Calculated properties

According to r²SCAN+rVV10, a 2-atom Bi cluster on Ru(0001) covered by a full monolayer of H in fcc hollow sites (best structure from the search, no reaction with the substrate) (remark: this method missed its lab check; includes the adatoms' reaction with the surface's H) has a binding energy per atom against isolated adatoms (positive if bound) of -0.05 eV and an energy to detach one atom as an isolated adatom of -0.10 eV.

At the RPBE//rev-vdW-DF2 level, the reaction Co(iPr-amd)2(g) + Si2H6(g) → CoSi2(s) + 4 CH3CCH(g) + 2 CH3CN(g) + 9 H2(g) + N2(g) (iPr-amd: N,N'-diisopropylacetamidinate) (remark: this method missed its lab check, putting depositions too far uphill) shows an electronic reaction energy of 8.64 eV, a reaction free energy with each gas at 1 bar (200 °C) of -2.95 eV, a reaction free energy with each gas at 1 bar (300 °C) of -4.95 eV and a reaction free energy with each gas at 1 bar (400 °C) of -6.95 eV.

According to PBEsol, Fe adatom at a close-packed V(110) step (remark: the same calculation in r2SCAN+rVV10 missed its lab check on barriers; the adatom is metastable, as it's lower once it enters or rearranges the surface; functionals disagree on its spin) has a hopping barrier on the upper terrace of 0.305 eV, a hopping barrier along the step's foot of 0.304 eV, a barrier for descending the step by a hop, from its upper edge of 1.371 eV, a Ehrlich-Schwoebel barrier by a hop (descent saddle less terrace saddle) of 1.122 eV, a barrier for descending the step by exchange, from its upper edge of 0.176 eV and a Ehrlich-Schwoebel barrier by exchange (descent saddle less terrace saddle) of -0.073 eV.

At the optB88-vdW//rev-vdW-DF2 level, Cu(acac)2 adsorbed on Al-terminated θ-CuAl2(001) precovered with 10.9 O per nm² (1.83 nm² cell, acac: acetylacetonate) (remark: the same calculation in rev-vdW-DF2 missed its lab check on clean surfaces; the surface itself rearranges; the layer rearranges into a lower form than its reference; an adsorbed state may be short-lived; it may split as it lands; the layer has a lower arrangement that the search missed; the clean surface was searched harder than the layer; it binds differently on the clean surface) shows a change in adsorption energy from the clean surface (positive if weaker) of 0.27 eV.

At the PBEsol on HSE06 geometries level, a defect pair of an O interstitial and Hf on the Ga site in β-Ga2O3 (charge 0, spin 1/2, on the Ga site with 6 O at a mean 2.00 Å, about C1 symmetry, nucleus: O with 1 Ga at 2.00 Å, 2 O at 2.05 to 2.20 Å and 1 Hf at 2.08 Å, part of the defect and with the most spin) (remark: this charge is never the stable one) shows an isotropic ¹⁷O hyperfine coupling a of -22.2 MHz, an axial ¹⁷O hyperfine coupling b (A∥ = a + 2b) of -89.0 MHz, a quadrupole coupling eQVzz/h of ¹⁷O of -6.47 MHz and a net spin on the atom (in its Voronoi cell) of 0.534 electrons.

At the PBE0-D3(BJ) on r²SCAN+rVV10 geometries level, the reaction Ge-Ge + H2O → Ge-OH + H-Ge of one molecule with one Ge-Ge bond in amorphous GeSe (at one 2.47 Å bond picked as typical, with the attacked Ge bonded to 2 Se and 2 Ge, and the leaving Ge to 2 Se and 2 Ge at angles of 91°, 102° and 151° to the bond) (remark: a learned potential made the glass) shows a calculated gap of the cell at Γ (before the molecule comes) of 1.97 eV, a calculated gap of the cell at Γ (with the molecule beside it, before it reacts) of 1.93 eV, a calculated gap of the cell at Γ (at the transition state) of 1.88 eV and a calculated gap of the cell at Γ (in the product) of 1.95 eV.

According to harmonic transition-state theory on rev-vdW-DF2, MoH2Cp2* → MoH2(Cp)* + (Cp)* on Mo(110) at a H precoverage of 4.6 nm⁻² (lateral cell area: 1.75 nm²) (remark: this method missed its lab check on clean surfaces' barriers; an adsorbate's ring lies on the surface, and has nearly left its metal; may be too fast, as any rise to the separated fragments isn't counted) has a log10 of the forward rate constant in s⁻¹ (200 °C) of 9.8, a log10 of the forward rate constant in s⁻¹ (300 °C) of 10.4 and a log10 of the forward rate constant in s⁻¹ (400 °C) of 10.8.

According to DD-PBE0 on HSE06 geometries, Tc on Sn's site in rutile SnO2 [P42/mnm] (charge +1, spin 1, about C2h symmetry, nucleus: O with 1 Tc at 1.99 Å and 2 Sn at 2.09 to 2.10 Å, 1.99 Å from the atom with the most spin, mean of 2 alike) has an isotropic ¹⁷O hyperfine coupling a of -1.89 MHz, an axial ¹⁷O hyperfine coupling b (A∥ = a + 2b) of -4.49 MHz, a quadrupole coupling eQVzz/h of ¹⁷O of 5.89 MHz and a net spin on the atom (in its Voronoi cell) of 0.085 electrons.

According to r²SCAN+rVV10 with HSE06 band edges, Ru on the Sb site in Bi1 Sb1 Te3 [P2/m] (atomically ordered alloy) (remark: an unsure finite-size correction; this method missed its lab check on levels) has a zero phonon line (electron capture at charge 0) of 0.45 eV, a relaxation energy (electron capture at charge 0) of 0.07 eV and an emission width at 300 K (electron capture at charge 0) of 0.14 eV.

According to binary-encounter-Bethe (BEB) theory on G0W0 levels//ωB97X-D3(BJ), gaseous Co(MeCp)(CO)2 (name: dicarbonyl(methylcyclopentadienyl)cobalt) (remark: not checked against measurements) has a total electron-impact ionization cross section at 8 eV of 0.108 Å², a total electron-impact ionization cross section at 10 eV of 0.688 Å², a total electron-impact ionization cross section at 12 eV of 1.58 Å², a total electron-impact ionization cross section at 15 eV of 3.31 Å², a total electron-impact ionization cross section at 20 eV of 7.90 Å² and a total electron-impact ionization cross section at 30 eV of 15.3 Å².

At the HSE06 on r²SCAN geometries level, a Ga atom (bonded to 5 O at 1.86 to 2.00 Å) in amorphous Ga-Zn oxide (Ga:Zn = 5:1) (defect-free, quenched sample 3) (remark: such values missed their lab check; a learned potential made the glass) shows a quadrupole coupling C_Q of ⁷¹Ga of 21.9 MHz.

According to binary-encounter-Bethe (BEB) theory on G0W0 levels//ωB97X-D3(BJ), gaseous ScH(iPr)2 (name: hydridodiisopropylscandium) (remark: not checked against measurements) has a peak total electron-impact ionization cross section of 23.7 Å² and an electron energy at the peak of the ionization cross section of 68 eV.